Calculated properties

With DD-PBE0 on HSE06 geometries, we obtain for a vacancy of O in theta-Al2O3 (C2/m) (charge +1, spin 1/2, on the O site with 3 Al at a mean 1.83 Å, about Cs symmetry, nucleus: O with 3 Al at 1.75 to 1.89 Å, 3.18 Å from the atom with the most spin, mean of 2 alike) (remark: this charge is never the stable one) a Fermi contact hyperfine coupling a$_{iso}$ of ¹⁷O of -10.7 MHz, a ¹⁷O dipolar hyperfine coupling T (A∥ = a$_{iso}$ + 2T) of -2.28 MHz, a ¹⁷O quadrupolar coupling constant C$_{Q}$ of 2.73 MHz and a spin-up minus spin-down electron count in the atom's Voronoi cell of 0.026 electrons.